Relaxed structures from a DFT study of interstitial N near the interface of amorphous HfO2 on amorphous In3GaZn2O8

They can include metastable forms and reference structures, such as a clean host or a free molecule. Learned potentials proposed many of the starting structures, and made any amorphous part.

A periodic cell (Ga10Hf40In30NO160Zn20, charge +2, net moment 1 μB), relaxed in r2SCAN:
261
Lattice="11 0 0 0 11 0 0 0 26.6804" pbc="T T T"
O 7.817 0.91 0
O 5.987 8.197 0.015
In 1.676 9.304 0.24
O 5.074 10.939 0.494
N 4.48 5.781 0.637
Ga 0.816 4.149 0.72
O 4.549 4.53 0.653
O 3.373 8.218 0.747
In 9.542 1.851 0.936
O 10.444 5.465 0.902
Zn 5.084 1.82 1.091
O 0.253 7.848 1.146
O 6.995 5.425 1.521
O 7.446 9.601 1.467
Zn 6.914 7.543 1.687
In 9.613 9.398 1.801
O 0.579 2.716 1.932
O 1.942 5.193 1.911
In 4.764 9.526 1.939
O 0.674 10.275 1.853
In 1.827 1.021 2.01
Zn 7.188 0.405 2.17
O 8.771 7.431 2.323
O 3.568 2.177 2.376
O 6.405 2.352 2.445
In 8.853 5.24 2.423
Ga 0.606 6.48 2.404
In 3.509 6.701 2.407
O 9.185 0.435 2.465
Zn 5.914 4.188 2.537
O 9.095 3.177 2.79
O 5.287 7.718 2.912
O 3.075 10.451 2.938
Zn 3.019 3.83 3.216
O 1.874 7.421 3.409
O 4.559 5.093 3.534
O 5.766 10.758 3.476
O 10.517 5.753 3.704
In 1.44 9.384 3.747
Zn 4.208 0.876 3.837
O 10.264 9.211 3.94
Zn 7.666 2.4 3.959
In 0.006 3.444 3.985
O 0.701 1.272 4.236
O 7.814 5.573 4.342
In 9.888 0.226 4.51
In 9.155 7.439 4.534
O 1.893 3.997 4.734
In 5.739 6.582 4.759
O 7.936 0.712 4.967
O 7.204 8.067 5.047
In 6.58 9.965 5.28
O 3.479 1.383 5.492
O 3.765 6.971 5.633
O 7.046 3.095 5.733
O 9.825 3.583 5.675
O 1.821 9.447 5.798
Ga 8.186 4.575 5.865
In 1.522 1.062 6.23
In 2.612 5.286 6.181
O 4.699 9.761 6.29
O 10.584 0.06 6.514
O 6.171 5.44 6.466
O 9.907 7.854 6.459
Ga 3.308 8.531 6.52
Ga 4.247 0.454 6.906
Zn 5.522 3.6 6.894
Zn 0.224 9.172 6.937
In 7.622 1.401 7.026
O 7.366 10.353 7.198
O 5.537 1.647 7.425
O 3.858 4.265 7.501
O 8.786 5.276 7.466
O 1.069 5.471 7.51
In 10.602 3.941 7.706
O 2.739 0.305 7.918
O 0.863 2.222 7.915
Ga 9.151 7.036 7.885
O 9.083 2.333 8.101
O 2.842 8.091 8.248
Zn 6.399 6.044 8.257
In 10.326 0.579 8.574
O 7.555 7.539 8.726
O 6.325 4.069 8.833
O 0.482 9.747 8.824
Zn 1.483 6.732 8.982
In 7.01 9.632 9.088
O 10.413 7.012 9.244
Zn 2.134 1.914 9.357
Zn 5.409 1.29 9.461
In 2.624 9.78 9.519
In 4.333 4.451 9.634
O 4.966 10.365 9.589
O 7.284 1.206 9.665
O 9.04 10.021 9.712
In 8.027 3.359 9.765
O 10.069 4.233 9.803
O 3.979 2.433 9.886
O 5.301 6.413 9.881
O 2.663 5.657 10.24
Ga 10.505 8.791 10.237
O 10.43 1.19 10.53
O 2.311 0.438 10.747
O 1.322 8.02 10.692
Ga 9.823 5.907 10.764
In 7.033 7.057 11.069
In 3.782 7.189 11.142
In 8.513 0.552 11.229
O 1.665 2.951 11.199
O 8.03 5.25 11.161
O 6.638 9.078 11.157
O 9.185 7.657 11.324
In 10.615 3.022 11.6
O 3.531 9.149 11.604
Ga 5.144 10.11 11.571
O 8.501 2.675 11.764
Zn 0.761 0.376 11.853
In 3.56 1.901 11.941
O 4.079 4.079 12.068
In 2.039 4.786 12.108
O 10.813 9.688 12.075
O 5.44 0.874 12.216
O 10.886 5.241 12.173
O 5.413 6.772 12.581
In 1.362 8.353 12.783
Zn 8.081 4.204 12.896
O 8.061 10.683 13.018
In 9.151 8.796 13.105
O 10.841 1.51 13.166
O 2.613 6.596 13.186
Ga 5.006 5.094 13.257
O 2.64 0.993 13.606
O 5.214 9.838 13.678
O 6.422 4.085 13.777
O 10.729 7.507 13.876
O 1.248 3.934 13.963
O 7.739 7.685 14.057
Zn 5.884 8.042 14.053
Hf 6.388 0.386 14.215
O 9.223 4.587 14.404
Hf 10.99 5.591 14.371
Zn 3.4 10.354 14.374
Zn 9.803 0.728 14.677
Hf 1.205 2.038 14.7
O 2.248 8.762 14.7
O 4.349 5.282 14.998
O 5.23 1.914 15.072
Hf 3.173 6.97 15.335
O 8.121 0.359 15.39
O 0.523 10.968 15.39
Zn 8.297 6.719 15.569
O 10.441 2.421 15.684
Hf 5.865 3.875 15.743
O 4.904 7.984 15.73
O 1.503 5.923 15.831
O 2.488 2.381 16.245
O 5.872 10.733 16.186
O 7.522 2.759 16.346
O 10.006 5.938 16.262
Hf 9.256 3.865 16.423
O 7.016 5.403 16.383
O 3.159 10.677 16.354
Hf 1.353 9.723 16.653
Hf 4.371 1.203 16.816
O 7.655 7.915 17.075
Hf 7.851 0.878 17.303
O 4.722 3.408 17.347
O 2.533 7.801 17.308
O 10.835 8.248 17.339
Hf 5.854 8.944 17.29
O 0.138 4.094 17.606
Hf 0.623 6.358 17.647
O 9.569 10.644 17.666
Hf 2.002 3.261 17.946
O 8.642 4.603 18.24
O 5.984 1.263 18.272
O 9.219 2.011 18.334
Hf 9.098 8.773 18.336
Hf 7.095 5.992 18.36
O 5.311 7.305 18.411
O 7.293 10.037 18.522
O 1.383 10.573 18.502
O 3.392 1.838 18.664
O 2.19 5.164 18.709
O 4.611 9.796 18.756
O 0.863 2.047 19.078
Hf 3.498 8.068 19.18
Hf 10.49 0.483 19.308
Hf 5.25 2.969 19.37
Hf 10.062 3.633 19.449
O 6.098 4.746 19.451
O 10.677 5.84 19.531
O 8.352 7.151 19.502
O 1.465 7.693 19.77
Hf 2.607 0.502 20.029
O 10.147 9.359 19.953
Hf 6.26 10.967 20.154
O 6.812 2.202 20.482
Hf 1.53 5.742 20.63
O 3.685 6.622 20.576
O 4.564 1.012 20.728
O 9.887 1.917 20.774
O 8.754 4.443 20.8
O 2.969 9.564 20.787
O 0.744 0.071 21.013
O 4.253 3.687 21.006
O 0.56 3.95 21.007
O 7.999 10.825 21.075
Hf 9.3 6.332 21.175
Hf 0.724 8.992 21.267
O 2.321 1.882 21.564
O 5.832 9.596 21.698
Hf 7.464 3.367 21.945
O 0.132 6.923 21.929
Hf 0.403 2.087 22.054
Hf 4.46 5.501 22.055
O 7.986 7.595 22.097
O 6.437 5.119 22.387
Hf 4.107 2.146 22.503
O 2.355 5.62 22.502
Hf 7.935 9.569 22.58
Hf 4.04 9.215 22.663
O 10.071 9.343 22.77
O 2.034 8.517 22.877
O 8.877 5.412 23.126
O 3.972 0.141 23.181
O 6.116 2.255 23.159
O 4.83 7.3 23.265
O 8.712 2.633 23.379
O 4.098 4.049 23.448
O 0.554 0.628 23.709
O 0.318 3.196 23.787
Hf 7.232 6.558 23.771
Hf 1.478 6.806 23.83
O 8.487 10.889 24.23
O 7.155 8.541 24.325
O 3.07 2.03 24.467
Hf 9.643 4.163 24.541
Hf 10.374 10.212 24.597
O 6.096 0.031 24.833
Hf 7.311 1.717 24.771
O 10.993 5.86 24.858
O 3.892 9.251 24.854
O 5.75 5.73 25.105
O 2.894 6.213 25.157
O 0.581 8.475 25.221
Hf 4.136 0.318 25.26
Hf 1.037 1.867 25.278
Hf 3.845 3.842 25.342
O 8.444 6.262 25.528
Hf 4.516 7.412 25.505
O 7.963 3.506 25.609
O 5.178 2.384 25.886
Hf 7.212 9.793 26.058
O 10.718 0.55 26.166
O 10.544 3.148 26.225
O 2.092 3.496 26.241
Hf 10.152 7.108 26.211
O 9.237 9.049 26.196
Zn 7.065 5.011 26.356
O 2.348 0.371 26.453

A periodic cell (Ga10Hf40In30NO160Zn20, net moment 1 μB), relaxed in r2SCAN:
261
Lattice="11 0 0 0 11 0 0 0 26.6804" pbc="T T T"
O 6.031 8.183 0.003
In 1.697 9.291 0.225
O 5.087 10.909 0.495
O 4.712 4.522 0.562
N 4.394 5.841 0.57
Ga 0.799 4.118 0.738
O 3.405 8.245 0.719
In 9.543 1.845 0.943
O 10.433 5.444 0.883
Zn 5.077 1.794 1.089
O 0.304 7.81 1.124
O 7.018 5.455 1.522
O 7.446 9.62 1.485
Zn 6.925 7.549 1.709
In 9.63 9.395 1.799
O 0.535 2.654 1.905
O 0.689 10.238 1.85
In 1.816 1 2.027
O 1.901 5.093 1.96
In 4.763 9.509 1.96
Zn 7.198 0.4 2.233
O 8.811 7.445 2.284
O 3.56 2.16 2.384
O 6.423 2.337 2.403
Zn 5.84 4.182 2.389
In 8.864 5.248 2.421
Ga 0.659 6.463 2.4
In 3.592 6.607 2.357
O 9.208 0.42 2.461
O 9.101 3.182 2.777
O 5.313 7.722 2.941
O 3.075 10.444 2.951
Zn 3.029 3.812 3.266
O 1.967 7.388 3.358
O 5.756 10.751 3.503
O 4.59 5.034 3.571
O 10.551 5.766 3.694
Zn 4.211 0.877 3.836
In 1.478 9.327 3.75
Zn 7.658 2.45 3.944
O 10.305 9.196 3.947
In 10.984 3.464 3.997
O 0.701 1.287 4.232
O 7.877 5.605 4.322
In 9.908 0.213 4.506
In 9.176 7.431 4.536
O 1.882 3.927 4.786
In 5.767 6.563 4.765
O 7.951 0.701 4.923
O 7.234 8.085 5.009
In 6.595 9.958 5.3
O 3.482 1.358 5.494
O 7.029 3.088 5.684
O 9.786 3.609 5.677
O 3.789 6.916 5.683
O 1.842 9.358 5.803
Ga 8.089 4.626 5.898
In 1.522 1.158 6.226
In 2.604 5.242 6.231
O 4.716 9.723 6.328
O 6.284 5.468 6.437
O 10.627 0.072 6.508
O 9.89 7.881 6.477
Ga 3.329 8.477 6.54
Ga 4.241 0.422 6.907
Zn 5.475 3.583 6.893
Zn 0.242 9.174 6.929
In 7.617 1.429 6.956
O 7.437 10.361 7.197
O 5.553 1.573 7.427
O 3.792 4.206 7.534
O 8.797 5.279 7.503
O 1.01 5.52 7.485
In 10.576 3.968 7.684
O 2.722 0.321 7.914
O 0.846 2.249 7.932
Ga 9.143 7.044 7.895
O 9.062 2.316 8.103
Zn 6.39 6.042 8.226
O 2.862 8.083 8.288
In 10.311 0.577 8.563
O 6.319 4.058 8.842
O 7.551 7.556 8.752
O 0.48 9.748 8.828
Zn 1.467 6.725 8.968
In 7.019 9.67 9.084
Zn 2.145 1.926 9.349
O 10.403 7.022 9.264
Zn 5.407 1.299 9.429
In 2.618 9.796 9.511
In 4.306 4.451 9.575
O 4.952 10.365 9.604
O 7.271 1.182 9.717
O 9.049 10.022 9.731
In 8.016 3.345 9.761
O 10.059 4.229 9.813
O 3.983 2.43 9.911
O 5.287 6.417 9.855
O 2.651 5.654 10.248
Ga 10.506 8.789 10.24
O 10.432 1.192 10.524
O 1.326 8.023 10.702
O 2.312 0.441 10.752
Ga 9.813 5.905 10.766
In 7.026 7.068 11.018
In 3.774 7.205 11.095
In 8.525 0.549 11.246
O 1.661 2.952 11.211
O 8.018 5.258 11.167
O 6.644 9.092 11.166
O 9.179 7.656 11.337
In 10.612 3.026 11.588
O 3.531 9.148 11.632
Ga 5.142 10.117 11.566
Zn 0.757 0.379 11.843
O 8.503 2.68 11.775
In 3.562 1.905 11.949
O 4.062 4.07 12.101
In 2.039 4.789 12.113
O 10.811 9.691 12.085
O 5.434 0.87 12.249
O 10.884 5.249 12.18
O 5.401 6.775 12.561
In 1.368 8.36 12.785
Zn 8.076 4.216 12.893
O 8.073 10.689 13.042
In 9.145 8.791 13.105
O 10.835 1.507 13.164
O 2.589 6.592 13.214
Ga 5.004 5.104 13.253
O 2.636 0.993 13.613
O 5.214 9.833 13.694
O 6.421 4.099 13.787
O 10.73 7.517 13.885
O 1.239 3.933 13.972
Zn 5.873 8.032 14.04
O 7.732 7.7 14.077
Hf 6.38 0.384 14.22
O 9.222 4.598 14.403
Hf 10.994 5.6 14.37
Zn 3.4 10.355 14.374
Zn 9.791 0.719 14.669
Hf 1.192 2.036 14.697
O 2.245 8.77 14.707
O 4.348 5.289 15.002
O 5.228 1.919 15.08
Hf 3.167 6.972 15.336
O 8.112 0.37 15.404
O 0.512 10.965 15.394
Zn 8.299 6.725 15.574
O 10.427 2.415 15.682
Hf 5.855 3.88 15.749
O 4.901 7.982 15.731
O 1.502 5.923 15.838
O 2.476 2.376 16.242
O 5.86 10.736 16.192
O 10.006 5.947 16.261
O 7.516 2.771 16.352
Hf 9.256 3.871 16.417
O 7.006 5.413 16.38
O 3.153 10.682 16.355
Hf 1.351 9.727 16.66
Hf 4.365 1.207 16.822
O 7.652 7.924 17.074
Hf 7.844 0.889 17.314
O 4.701 3.407 17.346
O 2.531 7.807 17.312
O 10.83 8.256 17.339
Hf 5.847 8.947 17.291
O 0.137 4.097 17.594
Hf 0.621 6.365 17.653
O 9.563 10.655 17.671
Hf 2 3.264 17.942
O 8.646 4.613 18.228
O 5.975 1.269 18.274
O 9.21 2.019 18.342
Hf 9.091 8.783 18.337
Hf 7.095 5.995 18.356
O 5.312 7.309 18.416
O 7.286 10.043 18.522
O 1.38 10.582 18.504
O 3.381 1.836 18.667
O 2.189 5.165 18.702
O 4.608 9.798 18.753
O 0.851 2.058 19.069
Hf 3.496 8.069 19.193
Hf 10.487 0.49 19.316
Hf 5.234 2.968 19.387
Hf 10.064 3.639 19.447
O 6.094 4.736 19.419
O 10.675 5.84 19.52
O 8.354 7.155 19.492
O 1.463 7.695 19.761
O 10.147 9.366 19.947
Hf 2.612 0.503 20.047
Hf 6.259 10.977 20.167
O 6.81 2.209 20.479
Hf 1.533 5.746 20.629
O 3.678 6.608 20.573
O 4.561 1.026 20.733
O 9.891 1.925 20.778
O 8.745 4.443 20.782
O 2.972 9.566 20.782
O 0.744 0.077 21.013
O 4.257 3.697 21.026
O 0.558 3.958 20.999
O 8.011 10.834 21.057
Hf 9.294 6.332 21.173
Hf 0.722 9 21.27
O 2.318 1.893 21.567
O 5.839 9.62 21.708
O 0.124 6.933 21.906
Hf 7.457 3.38 21.951
Hf 0.402 2.1 22.067
Hf 4.448 5.521 22.101
O 7.993 7.61 22.073
O 6.437 5.129 22.361
Hf 4.098 2.167 22.537
O 2.334 5.622 22.496
Hf 7.949 9.579 22.575
Hf 4.044 9.215 22.7
O 10.088 9.35 22.759
O 2.032 8.531 22.865
O 6.112 2.256 23.147
O 8.874 5.412 23.105
O 3.975 0.154 23.182
O 4.851 7.311 23.23
O 8.702 2.648 23.383
O 4.11 4.064 23.489
O 0.551 0.638 23.704
O 0.306 3.21 23.785
Hf 7.235 6.574 23.769
Hf 1.446 6.824 23.824
O 8.505 10.908 24.202
O 7.207 8.552 24.313
O 3.058 2.032 24.472
Hf 9.617 4.178 24.56
Hf 10.372 10.22 24.604
O 6.105 0.014 24.823
Hf 7.302 1.713 24.776
O 10.971 5.867 24.851
O 3.896 9.246 24.851
O 5.773 5.757 25.046
O 2.85 6.25 25.096
O 0.568 8.477 25.21
Hf 4.137 0.312 25.267
Hf 1.042 1.876 25.277
Hf 3.865 3.862 25.408
O 8.447 6.234 25.513
O 7.927 3.515 25.605
Hf 4.508 7.359 25.567
O 5.165 2.32 25.868
Hf 7.206 9.793 26.077
O 10.732 0.54 26.162
O 10.528 3.137 26.208
O 2.086 3.506 26.245
Hf 10.144 7.1 26.225
O 9.239 9.051 26.207
Zn 7.001 5.013 26.362
O 2.353 0.373 26.456
O 7.84 0.905 26.654

A periodic cell (Ga10Hf40In30NO160Zn20, charge +1), relaxed in r2SCAN:
261
Lattice="11 0 0 0 11 0 0 0 26.6804" pbc="T T T"
O 5.995 8.191 0.018
In 1.663 9.297 0.252
O 5.025 10.973 0.491
O 4.344 4.727 0.625
Ga 0.859 4.149 0.714
N 4.389 5.955 0.677
O 3.378 8.248 0.741
In 9.55 1.875 0.921
O 10.446 5.456 0.87
Zn 5.093 1.855 1.074
O 0.25 7.849 1.132
O 6.911 5.41 1.502
O 7.424 9.632 1.467
Zn 6.894 7.561 1.709
In 9.606 9.409 1.795
O 0.583 2.726 1.933
O 1.936 5.194 1.92
O 0.674 10.278 1.857
In 4.759 9.55 1.95
In 1.809 1.031 2.073
Zn 7.201 0.422 2.221
O 8.766 7.427 2.237
O 3.57 2.188 2.37
O 6.411 2.352 2.448
In 8.828 5.254 2.372
Ga 0.62 6.483 2.381
O 9.203 0.445 2.45
In 3.558 6.705 2.542
Zn 5.917 4.18 2.623
O 9.095 3.196 2.729
O 5.317 7.775 2.973
O 3.072 10.462 2.954
Zn 3.012 3.836 3.226
O 1.865 7.432 3.405
O 5.762 10.768 3.486
O 4.567 5.071 3.605
O 10.505 5.774 3.667
Zn 4.225 0.904 3.834
In 1.439 9.389 3.759
O 10.261 9.197 3.922
Zn 7.712 2.439 3.959
In 10.979 3.48 3.984
O 0.709 1.265 4.22
O 7.821 5.576 4.279
In 9.897 0.216 4.505
In 9.181 7.414 4.525
O 1.872 3.991 4.735
In 5.778 6.606 4.81
O 7.948 0.704 4.927
O 7.258 8.097 5.003
In 6.596 9.968 5.288
O 3.475 1.365 5.49
O 9.764 3.59 5.643
O 3.759 6.949 5.622
O 7.015 3.088 5.677
O 1.827 9.419 5.803
Ga 8.073 4.625 5.883
In 1.522 1.093 6.231
In 2.6 5.251 6.224
O 4.711 9.728 6.297
O 6.289 5.479 6.446
O 10.605 0.06 6.502
O 9.899 7.863 6.461
Ga 3.311 8.502 6.519
Ga 4.245 0.426 6.899
Zn 5.471 3.583 6.899
Zn 0.229 9.165 6.939
In 7.607 1.429 6.97
O 7.422 10.36 7.19
O 5.546 1.579 7.426
O 3.8 4.239 7.528
O 8.811 5.273 7.471
O 1.002 5.508 7.473
In 10.574 3.951 7.67
O 2.732 0.304 7.913
O 0.846 2.229 7.915
Ga 9.151 7.033 7.886
O 9.064 2.32 8.093
Zn 6.394 6.035 8.243
O 2.843 8.081 8.254
In 10.304 0.576 8.561
O 7.56 7.546 8.744
O 6.32 4.058 8.838
O 0.477 9.749 8.822
Zn 1.467 6.715 8.961
In 7.019 9.654 9.078
Zn 2.14 1.918 9.344
O 10.408 7.018 9.257
Zn 5.404 1.289 9.432
In 2.616 9.78 9.512
In 4.305 4.449 9.58
O 4.957 10.354 9.597
O 7.274 1.189 9.701
O 9.045 10.018 9.722
In 8.016 3.344 9.762
O 10.057 4.226 9.802
O 3.981 2.426 9.898
O 5.288 6.417 9.862
O 2.649 5.656 10.245
Ga 10.504 8.787 10.236
O 10.428 1.186 10.521
O 2.312 0.434 10.746
O 1.333 8.03 10.691
Ga 9.816 5.9 10.761
In 7.029 7.062 11.025
In 3.777 7.195 11.113
In 8.517 0.545 11.237
O 1.662 2.947 11.2
O 8.021 5.253 11.165
O 6.65 9.087 11.164
O 9.184 7.651 11.334
In 10.613 3.021 11.58
O 3.535 9.143 11.631
Ga 5.146 10.109 11.562
Zn 0.757 0.374 11.837
O 8.504 2.674 11.773
In 3.563 1.898 11.938
O 4.066 4.068 12.089
In 2.039 4.782 12.107
O 10.81 9.686 12.081
O 5.438 0.864 12.24
O 10.884 5.242 12.177
O 5.409 6.768 12.567
In 1.366 8.356 12.779
Zn 8.083 4.21 12.891
O 8.075 10.686 13.035
In 9.148 8.787 13.103
O 10.846 1.509 13.16
Ga 5.009 5.092 13.248
O 2.596 6.59 13.206
O 2.645 0.994 13.612
O 5.219 9.829 13.692
O 6.427 4.09 13.783
O 10.734 7.509 13.884
O 1.247 3.932 13.969
Zn 5.878 8.028 14.04
O 7.738 7.703 14.087
Hf 6.386 0.379 14.21
O 9.219 4.598 14.409
Hf 10.994 5.592 14.368
Zn 3.403 10.351 14.364
Zn 9.795 0.725 14.655
Hf 1.202 2.036 14.694
O 2.245 8.765 14.705
O 4.353 5.279 14.998
O 5.236 1.913 15.081
Hf 3.17 6.961 15.325
O 8.12 0.366 15.396
O 0.514 10.966 15.39
Zn 8.303 6.71 15.572
O 10.435 2.419 15.68
Hf 5.864 3.874 15.743
O 4.902 7.974 15.729
O 1.505 5.916 15.838
O 2.484 2.377 16.247
O 5.874 10.729 16.193
O 10.011 5.936 16.27
O 3.157 10.678 16.348
O 7.524 2.764 16.357
Hf 9.261 3.864 16.423
O 7.014 5.402 16.39
Hf 1.355 9.721 16.641
Hf 4.373 1.196 16.816
O 7.658 7.905 17.085
Hf 7.853 0.879 17.304
O 4.718 3.407 17.35
O 2.529 7.796 17.306
O 10.834 8.247 17.342
Hf 5.855 8.936 17.281
O 0.144 4.088 17.609
Hf 0.626 6.357 17.649
O 9.569 10.64 17.669
Hf 2.012 3.259 17.948
O 8.645 4.599 18.245
O 5.99 1.259 18.275
O 9.226 2.006 18.34
Hf 9.098 8.77 18.338
Hf 7.1 5.989 18.363
O 5.312 7.302 18.412
O 7.295 10.031 18.525
O 1.386 10.57 18.498
O 3.398 1.829 18.664
O 2.193 5.164 18.712
O 4.605 9.791 18.738
O 0.871 2.045 19.082
Hf 3.497 8.063 19.168
Hf 10.499 0.48 19.304
Hf 5.258 2.965 19.369
Hf 10.07 3.628 19.451
O 6.095 4.748 19.454
O 10.675 5.832 19.535
O 8.353 7.149 19.514
O 1.458 7.688 19.767
Hf 2.617 0.489 20.026
O 10.143 9.364 19.955
Hf 6.269 10.957 20.153
O 6.818 2.202 20.488
Hf 1.526 5.741 20.631
O 3.685 6.627 20.575
O 4.574 0.997 20.723
O 9.898 1.909 20.78
O 8.761 4.432 20.806
O 2.976 9.549 20.773
O 0.754 0.063 21.01
O 4.25 3.668 20.994
O 0.57 3.944 21.008
O 7.996 10.829 21.09
Hf 9.294 6.321 21.187
Hf 0.721 8.988 21.265
O 2.336 1.865 21.568
O 5.837 9.569 21.675
O 0.121 6.922 21.928
Hf 7.475 3.357 21.957
Hf 4.46 5.483 22.037
Hf 0.422 2.076 22.054
O 7.988 7.584 22.116
O 6.434 5.101 22.386
Hf 4.125 2.115 22.508
O 2.353 5.638 22.499
Hf 4.049 9.173 22.639
Hf 7.942 9.565 22.59
O 10.071 9.351 22.769
O 2.032 8.511 22.863
O 8.859 5.394 23.14
O 3.977 0.096 23.151
O 6.12 2.261 23.17
O 4.864 7.263 23.259
O 8.713 2.629 23.402
O 4.067 4.034 23.413
O 0.579 0.627 23.712
O 0.355 3.191 23.778
Hf 7.204 6.554 23.775
Hf 1.467 6.814 23.834
O 8.475 10.878 24.239
O 7.131 8.548 24.321
O 3.166 1.989 24.503
Hf 9.683 4.149 24.537
Hf 10.374 10.224 24.603
Hf 7.3 1.749 24.815
O 10.967 5.873 24.846
O 3.869 9.214 24.829
O 6.078 0.066 24.863
O 5.708 5.653 25.116
Hf 4.102 0.212 25.248
O 2.872 6.221 25.157
O 0.564 8.479 25.215
Hf 1.087 1.859 25.289
Hf 3.927 3.868 25.323
O 8.397 6.288 25.537
Hf 4.513 7.377 25.541
O 8.062 3.495 25.671
O 5.349 2.568 25.936
Hf 7.22 9.806 26.062
O 10.718 0.567 26.154
O 10.617 3.146 26.211
O 2.165 3.495 26.244
Hf 10.123 7.107 26.216
O 9.233 9.066 26.199
Zn 7.055 4.962 26.348
O 2.328 0.346 26.427
O 7.83 0.904 26.677
